Within HSE06 on r²SCAN geometries, an O atom (bonded to 4 In; 3.38 Å from the defect) at interstitial H (charge -1; as a hydroxyl; nearest metals Zn at 2.5 Å, Zn at 2.6 Å, In at 2.7 Å, In at 2.9 Å and Zn at 2.9 Å) in amorphous oxide with a metal composition of In:Ga:Zn = 2:1:3 (remark: such values missed their lab check; a learned potential made the glass; it may ionize in a larger cell; metals trap two of the electrons, and in HSE06 such forms are almost never as stable as charge +1; the sign means little, as η is near 1) is found to have a quadrupole coupling C_Q of ¹⁷O of 1.08 MHz.
the H-transfer step from adsorbed CCHCHCHCHCC to the Ru(10-15) surface, CCHCHCHCHCC* → CCHCHCCHCC* + H* was studied in rev-vdW-DF2 (remark: not checked against measurements), where its reaction energy (each species adsorbed separately) equals -0.38 eV.
CH3C on the Al-terminated (110) surface of Al3Ta was studied in RPBE//rev-vdW-DF2 (remark: the same calculation in rev-vdW-DF2 missed its lab check), where its formation energy (against CH4(g) and H2(g)) equals 2.71 eV.
solid Hf(C4H9Se)2(C5H5)2 (C4H9Se has SMILES CC(C)(C)[Se-]) (molecular crystal, space group P41212, 4 formula units per primitive cell, hypothetical packing copied from the Zr analogue) was studied in rev-vdW-DF2, where its mean Hf-Se bond length equals 2.635 Å, its mean Hf-C bond length equals 2.503 Å, its shortest intermolecular C-H contact equals 2.70 Å, its shortest intermolecular Se-H contact equals 2.80 Å and its shortest intermolecular C-C contact equals 3.46 Å.
Within rev-vdW-DF2, GaEt3 adsorbed on bare CoSi2(111), ending in a Si-Co-Si trilayer (coverage 0.91 per nm², reacted: split into GaC4H10 (on Co and Si) and C2H5 (on Si), 1 Ga-C bond opened) (remark: not checked against measurements; other products may be lower) is found to have a reactive adsorption energy from the gas (negative if exothermic) of -2.33 eV.
A Zn atom (bonded to 3 O; 3.08 Å from the defect) at an O vacancy (charge +2; the missing O was bonded to 3 In; nearest metals In at 2.4 Å, In at 2.6 Å, In at 2.9 Å, Zn at 3.1 Å and In at 4.0 Å) in a-InGaZnO4 at a low density of 4.75 g/cm³ was studied in r2SCAN (remark: not checked against measurements; a learned potential made the glass; without the cell's charged background, about 0.2 eV higher per unit of positive charge; with the core hole its sign may differ), where its initial-state Zn 1s binding-energy shift (relative to its element's mean in the defect-free film) equals 0.91 eV and its initial-state Zn 1s binding-energy shift (relative to the same atom without the defect) equals 0.34 eV.
A Ga atom (bonded to 5 O; 2.99 Å from the defect) at interstitial H (charge -1; as a hydroxyl; nearest metals Ga at 2.2 Å, Ga at 2.7 Å, Ga at 3.0 Å, Ga at 3.2 Å and Ga at 3.3 Å) in amorphous Ga2O3 was studied in HSE06 on r²SCAN geometries (remark: such values missed their lab check; a learned potential made the glass; metals trap two of the electrons, and in HSE06 such forms are almost never as stable as charge +1; includes a lasting rearrangement of the glass), where its quadrupole coupling C_Q of ⁷¹Ga equals -21.2 MHz.
Within r2SCAN, Al substituting for Sc at the coincidence interface of Al3Sc(111) with O-terminated α-quartz SiO2(0001) (one antisite atom per 0.87 nm², matched at 3:4 surface cells, rotated by 30°, SiO2 strained by 1.7% and 1.7%) (remark: not checked against measurements; an idealized interface, with no sites tried inside the SiO2; the partner has distorted; a lower structure may exist; the conductor would break within itself first; the fracture surfaces are metastable; the bare oxygen-rich face may have a lower form) is found to have a free-surface segregation energy from a substitutional site in bulk Al3Sc (negative if bound) (antisite atom on the Al3Sc fracture surface) of -1.64 eV.
cyclopentadiene (C5H6) on the mixed N/Ti termination of TiN(100) was studied in detailed balance with unit sticking on r²SCAN+rVV10//rev-vdW-DF2 (remark: the same calculation in rev-vdW-DF2 missed its lab check on binding energies), where its log10 of the desorption rate constant in s⁻¹ (200 °C) equals 8.1, its log10 of the desorption rate constant in s⁻¹ (300 °C) equals 9.5 and its log10 of the desorption rate constant in s⁻¹ (400 °C) equals 10.4.
AlI4(ads) → AlI3(ads) + I(ads) on Al3Sc(111) with mixed Al/Sc termination was studied in harmonic transition-state theory on optB88-vdW//rev-vdW-DF2 (remark: the same calculation in rev-vdW-DF2 missed its lab check on barriers; further bonds break past the saddle), where its log10 of the forward rate constant in s⁻¹ (200 °C) equals 9.8, its log10 of the forward rate constant in s⁻¹ (300 °C) equals 10.2, its log10 of the forward rate constant in s⁻¹ (400 °C) equals 10.6 and its log10 of the backward rate constant in s⁻¹ (300 °C, per site at unit coverages) equals 1.3.
Within HSE06 on r²SCAN geometries, a Zn atom (bonded to 4 O at 1.93 to 2.07 Å) in amorphous oxide with a metal composition of In:Ga:Zn = 1:3:6 (defect-free, quenched sample 4) (remark: such values missed their lab check; a learned potential made the glass) is found to have a quadrupole coupling C_Q of ⁶⁷Zn of 16.4 MHz.
The band of the antisymmetric C-H stretch of CH3 bonded to O (2 modes per cell) at the reacting site after the step O-H* + Hf(MeCp)2Me(OMe) → O-Hf(MeCp)2(OMe)* + CH4 on Q³ α-cristobalite SiO2(101) surface (4.9 SiOH nm⁻²) (1.6 nm² cell) was studied in r²SCAN+rVV10 (remark: such values missed their lab check in r2SCAN+rVV10; the product may have lower forms), where its harmonic wavenumber of the band's lowest mode equals 3049 cm-1 and its harmonic wavenumber of the band's highest mode equals 3067 cm-1.
Within r²SCAN on r²SCAN+rVV10 geometries, reacted InCl3 (split into ClIn (on Rh) and 2 × Cl (on Rh)) on clean Rh(111) (coverage 1.01 per nm²) (remark: other products may be lower) is found to have a work function with the adsorbate of 5.57 eV.
A surface Zn atom (bonded to 3 O, and to Br of the adsorbate; 1.4 Å below the adsorbate-free surface's top heavy atom; one of 2 alike) beside reacted HBr (split into Br (on Zn) and H (on O)) on hydroxyl-covered wurtzite-type ZnO(0001) bearing 5.6 bridge-bonded OH groups per square nanometer (coverage 0.92 per nm²) was studied in HSE06 ΔSCF on r²SCAN+rVV10 geometries (remark: its lab check passed, but had no case like this; the slab has an unscreened polarization field; the slab's own field lowers the top's lines by roughly 0.2 eV against the substrate's; other products may be lower), where its core-level Zn 2p3/2 binding-energy shift (relative to the substrate's own line) equals 0.56 eV.
One H2 molecule in carbon-doped oxide (SiCOH) with one CH3 per Si (amorphous Si22C22O33H66 model) (at one cell's bottleneck, centred 1.32 Å from the nearest atom of the undisturbed glass, closest contact H to H 2.02 Å) was studied in rev-vdW-DF2 on r²SCAN+rVV10 geometries (remark: not checked against measurements; the glass is a bond-switching model), where its barrier to permeation (highest point of the easiest path through the glass, relative to the free gas) equals 0.32 eV and its barrier to diffusion (highest point of the easiest path through the glass, relative to the lowest site) equals 0.41 eV.
Within r²SCAN + spin-orbit coupling, L10 CuAu (remark: not checked against measurements; the lattice has imaginary phonons at 295 K in one or more functionals) is found to have a ballistic conductance per area (across the (001) plane) of 0.860 ×10¹⁵ S/m², a ballistic conductance per area (across the (100) plane) of 0.947 ×10¹⁵ S/m², a ballistic conductance per area (across the (110) plane) of 0.898 ×10¹⁵ S/m², a ballistic conductance per area (across the (101) plane) of 0.881 ×10¹⁵ S/m², a ballistic conductance per area (across the (111) plane) of 0.924 ×10¹⁵ S/m² and a ballistic conductance per area (mean over all planes) of 0.906 ×10¹⁵ S/m².
Within HSE06, a Gd dopant on a W site in 2H-tungsten(IV) sulfide [#194] (with the pure elements as reservoirs) (remark: not converged with the cell's size; a hybrid suits this metal reservoir poorly; the guest's 4f shell is frozen; not checked against measurements) is found to have a formation energy with Fermi level in mid gap of 0.58 eV, a most stable charge with Fermi level in mid gap of -1 e and a formation energy with Fermi level at valence band top (charge -1) of 1.37 eV.
H atom transfer from adsorbed CH3CH2CH2C to the Si-terminated Mo3Si(110) surface, leaving CH3CH2CHC* was studied in harmonic transition-state theory on r²SCAN+rVV10//rev-vdW-DF2 (remark: the same calculation in rev-vdW-DF2 missed its lab check on barriers), where its log10 of the forward rate constant in s⁻¹ (200 °C) equals 8.9, its log10 of the forward rate constant in s⁻¹ (300 °C) equals 9.6, its log10 of the forward rate constant in s⁻¹ (400 °C) equals 10.1 and its log10 of the backward rate constant in s⁻¹ (300 °C, per site at unit coverages) equals 10.8.
the gas-phase reaction Mo(MeCp)(CO)(NO) + Si(OH)2(OSiH3)2 → MoH(OSi(OH)(OSiH3)2)(MeCp)(CO)(NO) (second reactant: a molecular model of a geminal silanol; surface modeled: silica) was studied in transition-state theory with Eckart tunneling on ωB97M-V//ωB97X-D3(BJ) (remark: not checked against measurements; overstated, as the saddle lies below the reactants), where its log10 of the rate constant in cm³ molecule⁻¹ s⁻¹ (100 °C, high-pressure limit) equals -14.0, its log10 of the rate constant in cm³ molecule⁻¹ s⁻¹ (200 °C, high-pressure limit) equals -14.8, its log10 of the rate constant in cm³ molecule⁻¹ s⁻¹ (300 °C, high-pressure limit) equals -15.2 and its log10 of the rate constant in cm³ molecule⁻¹ s⁻¹ (400 °C, high-pressure limit) equals -15.6.
wurtzite AlN with Zn on 8.33% of the cation sites and Zr on 8.33% of the cation sites ((0001) film at -1% biaxial strain, one quasi-random Al40Zn4Zr4N48 cell, single domain) was studied in r2SCAN (remark: not checked against measurements), where its piezoelectric constant e33 equals 1.51 C/m², its piezoelectric constant e31 equals -0.70 C/m², its piezoelectric constant e15 equals -0.39 C/m² and its piezoelectric constant e31,f of a clamped film equals -1.21 C/m².
Within r²SCAN+rVV10, a surface O atom (bonded to 2 Hf, and to Hf of the adsorbate; 0.1 Å above the adsorbate-free surface's top heavy atom) beside intact adsorbed Hf(NMe2)4 on bare m-HfO2(-111) surface (coverage 0.76 per nm²) is found to have a shortest bond length O-Hf of 2.06 Å, a longest bond length O-Hf of 2.16 Å and a bond length O-Hf (to the adsorbate) of 2.17 Å.
Au3 Lu1 [#59] (r2SCAN structure, axes a < c < b) was studied in r²SCAN + Boltzmann transport with a constant relaxation time (remark: this method missed its lab check on Hall coefficients for a constant mean free path; the mean Hall coefficient's sign depends on the scattering that is assumed), where its ordinary weak-field Hall coefficient at 295 K (negative if electron-like) (field along a) equals -2.72 ×10⁻¹⁰ m³/C, its ordinary weak-field Hall coefficient at 295 K (negative if electron-like) (field along b) equals -2.78 ×10⁻¹⁰ m³/C, its ordinary weak-field Hall coefficient at 295 K (negative if electron-like) (field along c) equals 0.291 ×10⁻¹⁰ m³/C and its ordinary weak-field Hall coefficient at 295 K (negative if electron-like) (averaged over directions) equals -1.74 ×10⁻¹⁰ m³/C.
Al in place of one Ni atom in the top plane of the ferromagnetic Ni(100) surface was studied in rev-vdW-DF2 (remark: this method missed its lab check on pure metals), where its substitution energy (Al taken from solid Al, Ni returned to ferromagnetic solid Ni) equals -1.76 eV and its segregation energy (from the like site 5.2 Å deep, negative if this site is favored) equals -0.16 eV.
O on N's site in a stack of monoclinic ZrO2(010) between TiN(001) electrodes with 5.5 more O per nm² (4.3 Å inside the electrode from interface 1, at a site bonded to 6 Ti, 9.2×10¹³ per cm²) was studied in LAK (remark: one site in one model; not checked against measurements), where its formation energy at the electrode's Fermi level (against O2 molecules and N2 molecules) equals -1.67 eV.